| formula | space group | case | functional | remark | result |
|---|---|---|---|---|---|
| hexagonal ordered WS1.5Se0.5 | P-6m2 | P-6m2 site ordering, fraction of unlike pairs = 20% | DFT-LDA | doubtful: it includes the strain energy of another functional's geometry | energy relative to the P3m1 ordering 0.835 meV/atom |
| orthorhombic Mg2NiCd2Zn | F222 | -1% axial strain in the [100] direction | GGA-PBEsol | - | electronic DOS in a window of about ±0.4 eV centered on the Fermi energy 0.316 states/eV per atom; E(ε) − E(0) 0.357 meV/atom; uniaxial stress (tension positive) -0.616 GPa |
| CuAu-ordered Ga0.5Al0.5N | - | - | GGA-PBE | - | ρ 4.625 g/cm³; average nearest-neighbor distance ⟨dNN⟩ 1.923 Å; a-axis lattice constant 3.168 Å; unit-cell edge length c 4.462 Å; min. NN distance for Ga 1.969 Å |
| monoclinic ordered ZnSe0.75Te0.25 | Cm | - | GGA-PBE | - | electron effective mass 0.08 m_e |